{"compound": "amorphous oxide of In and Ga in the atomic ratio 1:5", "system": "O atom (bonded to 2 In and 2 Ga; 2.40 Å from the defect) at an O vacancy holding one H (charge +1; as H on metal; the missing O was bonded to 4 Ga; nearest metals Ga at 1.9 Å, Ga at 2.2 Å, Ga at 2.3 Å, Ga at 2.5 Å and Ga at 3.3 Å)", "method": "HSE06 on r2SCAN geometries", "remark": "such values missed their lab check; a learned potential made the glass", "C_Q(¹⁷O) [MHz]": -3.95}
{"compound": "amorphous 2:3:1 indium-gallium-zinc oxide", "system": "O atom (bonded to 1 In and 2 Ga at 1.85 to 2.22 Å), defect-free, quenched sample 6", "method": "HSE06 on r2SCAN geometries", "remark": "such values missed their lab check; a learned potential made the glass", "C_Q(¹⁷O) [MHz]": -5.02}